DFT results

compound & symmetry & case & theory & remark & result \\
\hline
RbPtO₆Cl & No. 149 & +1% [0001] uniaxial strain & SevenNet-0 (machine-learned potential) & - & strain energy Es 0.274 meV per atom; uniaxial tensile stress (negative in compression) 0.583 GPa \\
ordered Ga₀.₅Al₀.₅BN₂ & No. 8 & (100) biaxial strain, ε = -0.8% & DFT-PBEsol & - & strain energy Es 2.192 meV per atom; mean in-plane stress σ∥ (positive = tensile) -4.917 GPa \\
Fe4Al3 & I4/mmm & +4.5% uniaxial strain along [001], other dimensions held & MEAM (force field) & - & strain energy Es 12.34 meV per atom; uniaxial tensile stress (negative in compression) 6.658 GPa \\
RbKAuAs & P21/m & -2.25% biaxial strain in the (010) plane & DFT (r2SCAN) & - & strain energy Es 4.631 meV per atom; mean in-plane stress σ∥ (positive = tensile) -1.082 GPa \\
Pb3SnS4 & R-3m & +1.2% biaxial strain in the (0001) plane & SevenNet-0 (machine-learned potential) & - & strain energy Es 1.425 meV per atom; mean in-plane stress σ∥ (positive = tensile) 0.723 GPa \\
magnesium germanium phosphide (MgGeP₂) & No. 115 & -1.5% axial strain along [100] at fixed cross-section & DFT (r2SCAN) & - & strain energy Es 2.284 meV per atom; uniaxial tensile stress (negative in compression) -2.149 GPa \\
In₅AlP₄Sb₂ & No. 156 & -1.5% [11̄00] uniaxial strain & SevenNet-l3i5 (machine-learned potential) & - & strain energy Es 1.274 meV per atom; uniaxial tensile stress (negative in compression) -0.960 GPa \\
antiperovskite Ca₃SnO & No. 221 & (111) biaxial strain, ε = -0.75% & DFT (r2SCAN) & - & strain energy Es 1.195 meV per atom; mean in-plane stress σ∥ (positive = tensile) -1.161 GPa \\
tellurium disulfide (TeS₂) & No. 166 & (0001) biaxial strain, ε = -1% & PET-OMAD-S+D3(BJ) (machine-learned potential) & doubtful: it relaxed to a cell whose proportions differ from the given one's by over 8% & strain energy Es 1.233 meV per atom; mean in-plane stress σ∥ (positive = tensile) -0.893 GPa \\
MgPb₂Se₃ & No. 164 & (0001) biaxial strain, ε = -2.4% & PET-OMat-S (machine-learned potential) & - & strain energy Es 7.269 meV per atom; mean in-plane stress σ∥ (positive = tensile) -1.837 GPa \\
trirutile MgBi₂O₆ & - & +1% (001) biaxial strain, out-of-plane dimension fixed & DFT-PBEsol & - & strain energy Es 2.131 meV per atom; mean in-plane stress σ∥ (positive = tensile) 2.595 GPa \\
zinc telluride (ZnTe) & No. 181 & +2.4% (112̄0) biaxial strain, out-of-plane dimension fixed & DFT (LDA) & - & strain energy Es 11.97 meV per atom; mean in-plane stress σ∥ (positive = tensile) 3.114 GPa \\
ordered RbGaSi₀.₅Ge₀.₅ & No. 187 & (0001) biaxial strain, ε = +2% & DFT-PBEsol & - & strain energy Es 8.586 meV per atom; mean in-plane stress σ∥ (positive = tensile) 2.203 GPa \\
Ga₂AlN₂P & No. 44 & (001) biaxial strain, ε = +1.6% & DFT-PBEsol & - & strain energy Es 3.820 meV per atom; mean in-plane stress σ∥ (positive = tensile) 2.942 GPa \\
MgLa2SnO6 & R-3 & +1.6% uniaxial strain along [0001] & optPBE-vdW & - & strain energy Es 1.847 meV per atom; uniaxial tensile stress (negative in compression) 2.973 GPa \\
CsZn₄BiAs₂ & No. 123 & +2% [001] uniaxial strain & hybrid DFT (HSE06) & - & strain energy Es 1.227 meV per atom; uniaxial tensile stress (negative in compression) 0.781 GPa \\
gallium(III) arsenide (GaAs) & No. 136 & (001) biaxial strain, ε = +1.2% & DFT (LDA) & - & strain energy Es 2.745 meV per atom; mean in-plane stress σ∥ (positive = tensile) 1.541 GPa \\
SrPdO₃ & No. 12 & +2% (010) biaxial strain, out-of-plane dimension fixed & PET-OMAD-S (machine-learned potential) & - & strain energy Es 8.159 meV per atom; mean in-plane stress σ∥ (positive = tensile) 4.654 GPa \\
anti-ReO3 cuprous nitride & - & +1.5% [111] uniaxial strain & DFT-PBEsol & - & strain energy Es 0.396 meV per atom; uniaxial tensile stress (negative in compression) 0.806 GPa \\
CaYIr₄ & No. 216 & (001) biaxial strain, ε = +1% & PET-OMat-S (machine-learned potential) & - & strain energy Es 2.720 meV per atom; mean in-plane stress σ∥ (positive = tensile) 2.354 GPa \\
α-tellurium dioxide & No. 92 & -1.2% [100] uniaxial strain & MACE-MPA-0 (machine-learned potential) & - & strain energy Es 0.182 meV per atom; uniaxial tensile stress (negative in compression) -0.298 GPa \\
RbLiSnCl₆ & No. 149 & (0001) biaxial strain, ε = +0.8% & DFT-PBEsol & - & strain energy Es 0.314 meV per atom; mean in-plane stress σ∥ (positive = tensile) 0.212 GPa \\
ordered Rb₀.₅Li₀.₅Cl & No. 129 & +2.4% axial strain along [001] at fixed cross-section & DFT-PBEsol & - & strain energy Es 1.431 meV per atom; uniaxial tensile stress (negative in compression) 0.834 GPa \\
InAlO₃ & No. 160 & (112̄0) biaxial strain, ε = -2.4% & DFT (r2SCAN) & - & strain energy Es 13.24 meV per atom; mean in-plane stress σ∥ (positive = tensile) -7.746 GPa \\
Sr₂IrH₅ & No. 107 & +2.4% [001] uniaxial strain & mBEEF & - & strain energy Es 1.972 meV per atom; uniaxial tensile stress (negative in compression) 2.051 GPa \\
NbAu₅ & No. 65 & -2.4% [001] uniaxial strain & MACE-MPA-0 (machine-learned potential) & doubtful: it relaxed to a cell whose proportions differ from the given one's by over 8% & strain energy Es 1.834 meV per atom; uniaxial tensile stress (negative in compression) -1.295 GPa \\
rock-salt scandium mononitride & - & +3% (110) biaxial strain, out-of-plane dimension fixed & LAK & - & strain energy Es 32.15 meV per atom; mean in-plane stress σ∥ (positive = tensile) 13.91 GPa \\
ordered Zn₀.₅Cd₀.₅At₂ & No. 17 & under +3.6% shear between [010] and [001] & PET-MAD-S 1.6 (machine-learned potential) & doubtful: it relaxed to a cell whose proportions differ from the given one's by over 8% & strain energy Es 1.101 meV per atom; τ_shear 0.253 GPa \\
SrPbSn2O6 & R3 & +1.6% uniaxial strain along [0001], other dimensions held & DFT (r2SCAN) & - & strain energy Es 1.105 meV per atom; uniaxial tensile stress (negative in compression) 1.423 GPa \\
chloromagnesite (magnesium dichloride) & - & under +5.4% shear between [11̄00] and [112̄0] & PBEsol+D3 & - & strain energy Es 5.330 meV per atom; τ_shear 1.474 GPa \\
rhombohedral antimony tritelluride & No. 166 & +1.6% [11̄00] uniaxial strain & optB88-vdW & - & strain energy Es 1.234 meV per atom; uniaxial tensile stress (negative in compression) 0.750 GPa \\
Sn4GeTe5 & I4 & +3.38% shear strain between [100] and [001] & DFT (r2SCAN) & - & strain energy Es -1.905 meV per atom; τ_shear 0.042 GPa \\